DFT results

compound & symmetry & theory & result \\
\hline
Sr3N2 & R-3c & DFT-r2SCAN & m$_h$* (ab plane) 2.5 mₑ; effective hole mass along the crystallographic c axis 2.8 mₑ \\
In$_4$Au$_4$Ca$_3$ & Immm & DFT-r2SCAN & wavelength of the dip in R(λ) 490 nm; reflectance at the dip 52 % \\
La$_6$SbSe$_5$ & C2/m & r²SCAN+rVV10 & imaginary part of the dielectric constant due to interband transitions at 0.5 eV 19; imaginary part of the dielectric constant due to interband transitions at 0.75 eV 5.7; imaginary part of the dielectric constant due to interband transitions at 1 eV 2.9; imaginary part of the dielectric constant due to interband transitions at 1.25 eV 1.9; imaginary part of the dielectric constant due to interband transitions at 1.5 eV 2.0; imaginary part of the dielectric constant due to interband transitions at 2 eV 2.2 \\
Ga$_3$Au$_2$Y$_2$ & C2/m & DFT-r2SCAN & 4d-projected local density of states at the Fermi level per eV per yttrium atom 0.47; 5d-projected local density of states at the Fermi level per eV per gold atom 0.077; 4s-projected local density of states at the Fermi level per eV per gallium atom 0.028; 4p-projected local density of states at the Fermi level per eV per gallium atom 0.24 \\
In$_3$Pt$_{12}$Mn & P4/mmm & DFT-r2SCAN & bare plasma frequency ω$_{pl}$ 3.96 eV; root-mean-square Fermi velocity 3.27 ×10⁵ m/s; product of resistivity and mean free path 11.5 ×10⁻¹⁶ Ω m²; plasma frequency along the direction where it is lowest 3.25 eV; ω$_p$,max 4.27 eV; resistivity × MFP along the best axis 10.1 ×10⁻¹⁶ Ω m² \\
CuAgF$_4$ & C2/c & r²SCAN shifted to the HSE06 gap & theoretical excess of the optical onset over the energy gap 0.13 eV; photon energy hν at the 10 per micron onset of direct absorption 1.39 eV; direct contribution to the absorption coefficient at 589 nm 50 per μm; η$_{max}$ of an ideal 0.5 μm thick solar cell (direct transitions only) 29.0 % \\
CrCoP2 & P21/m & DFT-r2SCAN & elastic modulus c$_{46}$ 6.6 GPa \\
YPS4 & P-1 & DFT-r2SCAN & electronic band gap at the r2SCAN level without SOC 2.39 eV \\
CmZn$_3$As$_3$ & R-3 & DFT-r2SCAN & electron effective mass in the ab plane 0.34 mₑ; conduction-band effective mass along c 1.7 mₑ \\
SmCoSi & P4/nmm & DFT-r2SCAN & imaginary part of the dielectric constant due to interband transitions at 0.5 eV 33; imaginary part of the dielectric constant due to interband transitions at 0.75 eV 34; imaginary part of the dielectric constant due to interband transitions at 1 eV 32; imaginary part of the dielectric constant due to interband transitions at 1.25 eV 24; imaginary part of the dielectric constant due to interband transitions at 1.5 eV 18; imaginary part of the dielectric constant due to interband transitions at 2 eV 16 \\
CuPt$_6$Pd & P4/mmm & DFT-r2SCAN & theoretical bandgap energy 0.00 eV \\
Co$_3$Cr$_4$P$_6$O$_{24}$ & P-1 & r²SCAN+U & hole effective mass along the a axis 2.6 mₑ; hole mass 31° off the ab-plane normal 42 mₑ \\
ordered NbW$_{0.5}$Mo$_{0.5}$ & P4/mmm & DFT-r2SCAN & mean atomic volume 16.7 Å³ per atom \\
CuLuSrTe$_3$ & Cmcm & r²SCAN+rVV10 & hole effective mass along the a axis 0.31 mₑ; effective hole mass along the crystallographic c axis 0.57 mₑ; m$_h$* (∥ b) 1.1 mₑ \\
Rh$_{15}$La$_5$B$_4$ & P4/mmm & DFT-r2SCAN & 2p orbital population per B atom (occupied states) 2.4; centre of gravity of the occupied B 2p states with respect to the Fermi energy -4.15 eV \\
C$_{16}$H$_{16}$CoN$_2$O$_4$ & P-1 & r²SCAN+rVV10 shifted to the HSE06 gap & RI at 589 nm (vibration direction 39° from a) 1.60; refractive index n at 52° from [010] (λ = 589 nm) 1.82; principal refractive index at 589 nm (axis inclined 49° to c) 2.06 \\
K2Os3WO12 & Cm & DFT-r2SCAN & heat of formation -1.58 eV per atom \\
Al$_2$CuNi & Fm-3m & DFT-r2SCAN & reflectivity (450 nm) 66 %; reflectivity (550 nm) 58 %; reflectivity (633 nm) 54 %; reflectivity (650 nm) 53 % \\
Y4Au3Ge & Pmm2 & DFT-r2SCAN & closest Au–Ge contact distance 2.88 Å; nearest-neighbour Au–Au distance 2.96 Å; closest Y–Au contact distance 3.00 Å; closest Y–Ge contact distance 3.00 Å \\
AlHgTlF$_6$ & Imma & DFT-r2SCAN & mean atomic volume 14.9 Å³ per atom \\
Ag2TeSeS2 & Cc & DFT-r2SCAN & mean Bader atomic volume of silver 21.8 Å^3; mean Bader atomic volume of tellurium 24.6 Å^3; mean Bader atomic volume of selenium 27.8 Å^3; mean Bader atomic volume of sulfur 25.4 Å^3 \\
Tl2ScNpSe4 & P2/m & r²SCAN+rVV10 & total magnetic moment per atom 0.00 μ_B/atom \\
Hf4O & Cmce & DFT-r2SCAN & worst-axis ρ$_{0λ}$ 34.2 ×10⁻¹⁶ Ω m² \\
PrMnSi2 & Cmcm & DFT-r2SCAN & electronic DOS at the Fermi energy 0.32 per eV per atom \\
Pt$_3$Ni$_5$ & P4/mmm & DFT-r2SCAN & total magnetic moment per atom 0.62 μ_B/atom \\
Ga2ThCl6 & P21/c & r²SCAN+rVV10 & 3p orbital population per Cl atom (occupied states) 5.3; band center ε_3p − E$_{VBM}$ of occupied Cl states -2.07 eV \\
ScAgCaCl$_6$ & P-31c & r²SCAN+rVV10 & Bader partial charge averaged over Ag sites 0.68 e; Bader partial charge averaged over Ca sites 1.59 e; Bader partial charge averaged over Sc sites 2.01 e; Bader partial charge averaged over Cl sites -0.71 e \\
In$_2$Zn$_2$Ag$_4$Mg$_3$ & P-3m1 & DFT-r2SCAN & CIELAB lightness L* 88; CIELAB a* (+ red, − green) 0.00; CIE 1976 b* coordinate -4; CIELAB chroma 4 \\
Ru$_2$MgBa$_3$O$_9$ & P-3m1 & DFT-r2SCAN & closest Ru–O contact distance 1.91 Å; closest Mg–O contact distance 2.10 Å; closest Ba–O contact distance 2.84 Å \\
WTa$_{11}$ & Cmmm & DFT-r2SCAN & small-sphere absorption in water over the 400–700 nm range 18 μm²/μm³; small-sphere absorption in water over the 700–1350 nm range 4.4 μm²/μm³ \\
CaSc2Se3 & Immm & DFT-r2SCAN & incompressibility 74 GPa \\
CsBrO$_4$ & I4$_1$/amd & DFT-r2SCAN & electron effective mass in the ab plane 0.76 mₑ; conduction-band effective mass along c 0.66 mₑ \\